Simulation summary

harmonic transition-state theory on r²SCAN+rVV10//rev-vdW-DF2 gives the reaction Ru(PhEt)(chd)* → Ru(cyclo[CH2CHCHCHCHCH])(PhEt)* + H* on Ru(10-15) (PhEt: ethylbenzene, chd: 1,3-cyclohexadiene) (remark: the same calculation in rev-vdW-DF2 missed its lab check on barriers; a bond is so stretched that an adsorbate may be little more than its pieces) a decadic logarithm of the forward rate coefficient in s⁻¹ at 200 °C of 10.8, a decadic logarithm of the forward rate coefficient in s⁻¹ at 300 °C of 11.2 and a decadic logarithm of the forward rate coefficient in s⁻¹ at 400 °C of 11.5.
harmonic transition-state theory on optB88-vdW//rev-vdW-DF2 predicts that HCOOH* dissociation to CHOH* + O* on Br/Mo(110) with 5.3 Br atoms/nm² (supercell area of 1.12 nm²) (remark: the same calculation in rev-vdW-DF2 missed its lab check on clean surfaces' barriers; the layer rearranges into a higher form than its reference, and a lower one may exist; the barrier may be too high, as the path starts above the reactants' lowest state) has a decadic logarithm of the forward rate coefficient in s⁻¹ at 200 °C of 9.7, a decadic logarithm of the forward rate coefficient in s⁻¹ at 300 °C of 10.3 and a decadic logarithm of the forward rate coefficient in s⁻¹ at 400 °C of 10.8.